DFT results

Within HSE06 on r²SCAN+rVV10 geometries, wurtzite GaN alloyed with Ca and Ta at 25% and 12.5% of the cation sites, respectively (zero stress, one Ga30Ca12Ta6N48 special quasirandom structure (SQS)) (remark: this method missed its lab check) is found to have a computed band gap (counting any defect levels) of 2.3 eV.
H interstitial at the C-core 30° basal Shockley partial dislocation in SiC (P63mc, No. 186) (4H polytype, Burgers vector 1/3⟨1-100⟩, line along ⟨11-20⟩, glide plane (0001), core structure: glide set, with its core atoms paired along the line, one defect per 12.3 Å of line) was studied in r2SCAN, where its distance from H to its nearest atom (in the bulk, charge +1) equals 1.11 Å and its Löwdin charge of H (in the bulk, charge +1) equals 0.27 e.
Within LDA, zinc blende ZnO doped with 16.7% Mg on the cation sites (zero stress, one Zn40Mg8O48 special quasirandom structure (SQS)) (remark: not checked against measurements) is found to have a lattice constant a of 4.494 Å.
Within r²SCAN on HSE06 geometries, Ti on a lattice site in C (Fd-3m, No. 227) (charge -1, spin 1/2, about D2d symmetry, nucleus: Ti with 12 C at 1.85 to 2.58 Å, part of the defect and with the most spin) (remark: transition-metal guests' couplings missed their lab check; the orbital term is left out, and may be large; in a test radical the isotropic part was over 25% off the all-electron value) is found to have an axial ⁴⁷Ti hyperfine coupling b (A∥ = a + 2b) of 9.96 MHz.
Within B2GP-PLYP-D3(BJ)//ωB97X-D3(BJ), the O-loss channel forming CrBr3⁻ in DEA to gaseous CrOBr3 (remark: not checked against measurements; spin-contaminated) is found to have a thermochemical threshold energy at 0 K of 0.24 eV.
Within harmonic transition-state theory on r²SCAN+rVV10//rev-vdW-DF2, the reaction CH3CH(CH3)O* → CH3C(CH3)O* + H* on Rh(111) (remark: the same calculation in rev-vdW-DF2 missed its lab check on barriers; the slab's lower magnetic state isn't used) is found to have a log10 of the forward rate constant in s⁻¹ (200 °C) of 8.1, a log10 of the forward rate constant in s⁻¹ (300 °C) of 8.9, a log10 of the forward rate constant in s⁻¹ (400 °C) of 9.5 and a log10 of the backward rate constant in s⁻¹ (300 °C, per site at unit coverages) of 6.5.
Within HSE06, N on Si's site next to Sn on Si's site in diamond cubic Si (Fd-3m) (charge 0, spin 1/2, about C3v symmetry, nucleus: N with 3 Si at 1.86 to 1.87 Å, part of the defect, 2.84 Å from the atom with the most spin) is found to have a net p spin on the atom (in its PAW sphere) of 0.053 electrons.
Within DD-PBE0 on HSE06 geometries, a complex of a vacant O site and a vacant Al site in θ-Al2O3 (C2/m, No. 12) (charge -2, spin 1/2, on the Al site with 4 O at a mean 1.77 Å and the O site with 3 Al at a mean 1.83 Å, about Cs symmetry, nucleus: O with 3 Al at 1.77 to 1.89 Å, 1.86 Å from the atom with the most spin, mean of 2 alike) is found to have an isotropic ¹⁷O hyperfine coupling a of -17.7 MHz, an axial ¹⁷O hyperfine coupling b (A∥ = a + 2b) of -2.18 MHz, a quadrupole coupling eQVzz/h of ¹⁷O of 3.33 MHz and a net spin on the atom (in its Voronoi cell) of 0.018 electrons.
Within HSE06-D3(BJ)//r²SCAN+rVV10, the reaction O-H* + Hf(NMe2)4 → O-Hf(NMe2)3* + HNMe2 (Hf(NMe2)4 = tetrakis(dimethylamido)hafnium) at a full inhibitor layer of methanesulfonic acid (bound by MeSO3H + OH* → CH3SO3* + H2O; 3.4 per nm²), less one molecule per cell, on a-SiO2 with a surface OH coverage of 4.1 per nm² (lateral cell area: 1.45 nm²) (remark: not checked against measurements; an unconfirmed saddle; one patch of a glass that a learned potential made; the slab has a lower form) is found to have a transition-state energy (relative to the separated reactants) of -0.76 eV and an activation barrier (from the adsorbed state) of 0.07 eV.
Within scalar-relativistic CCSD(T), a neutral H atom interacting with a neutral Bi atom in vacuum (lowest-lying state found, central collision (b = 0), energy in the centre-of-mass frame) (remark: not checked against measurements; lacks spin-orbit coupling, which matters here) is found to have a distance of closest approach (at 1 eV) of 1.279 Å, a distance of closest approach (at 3 eV) of 1.194 Å, a distance of closest approach (at 10 eV) of 1.026 Å, a distance of closest approach (at 30 eV) of 0.815 Å and a distance of closest approach (at 100 eV) of 0.574 Å.
Tetrakis(dimethylamido)hafnium adsorbed on a full inhibitor layer of aniline (bound by aniline → C6H6N* + ½ H2; 2.6 per nm²), less one molecule per cell, on bare Mo(110) (1.54 nm² cell, gas at 10 Pa) was studied in transition-state theory on rev-vdW-DF2//r²SCAN+rVV10 (remark: not checked against measurements; with estimated vibrations), where its log10 of the equilibrium fractional coverage by the intact molecule, ignoring reactions (250 °C) equals -7.7.
Within r²SCAN with HSE06 band edges, Pt on Y's site in cubic Y2O3 (Ia-3) (on the 24d site with 6 O neighbours at a mean 2.28 Å) (remark: spin-orbit coupling matters here, and is left out; less sure for a partly filled d or f shell; the carriers may be the host's own; a charge may not be stable; the host's gap may be too narrow) is found to have a transition level above valence band (+3/+2) of 0.39 eV and a transition level below conduction band (+3/+2) of 5.26 eV.